Within r²SCAN+rVV10, orthorhombic Ag2SeO4 (011) on cubic CdSe (110) is found to have an interface separation energy of 0.70 J m⁻², a minimum interfacial distance of 2.32 Å and an interfacial dipole energy of 0.04 eV.

trigonal GaPO4 (0001) on rhombohedral KPrTe2 (0001) was studied in r²SCAN+rVV10, where its interface separation energy equals 1.25 J m⁻², its minimum interfacial distance equals 2.46 Å and its interfacial dipole energy equals 5.88 eV.

R-3m PtCoO2(0001) on P-3m1 HfSe2(0001) was studied in r²SCAN+rVV10 (remark: this method failed a lab check: work of separation), where its interface separation energy equals 2.03 J m⁻².

Within r²SCAN+rVV10, bct In (001) on tetragonal TiAlN2 (001) [rock salt (100)] is found to have an interface separation energy of 1.38 J m⁻², a minimum interfacial distance of 2.64 Å and a contact potential difference (CPD) of 2.38 eV.